SrTaO$_2$N [P-1]; hybrid DFT (HSE06); calculated smallest direct gap: 4.78 eV; D$_{calc}$: 7.28 g/cm3; energy relative to the most stable decomposition products: 74 meV atom⁻¹; vs expt.: SrTaO2N (I4/mcm): optical gap 2.1 eV (powder, diffuse reflectance onset)
NaNpGeO$_6$ [P312]; DFT (r2SCAN); volume per atom: 13.2 Å³ per atom